Computed values

Crystal & Space group & Case & Functional & Calculated VBM–CBM gap [eV] & expt. \\
\hline
ZrGe5N8 & R-3m & - & HSE06 & 2.14 & - \\
fluorite-type Al2Pt & - & -3.6% uniaxial strain along [001] & GW (G₀W₀@PBEsol) & 0.00 & unstrained Al2Pt (Fm-3m): band gap 0 eV (a metal, no gap) \\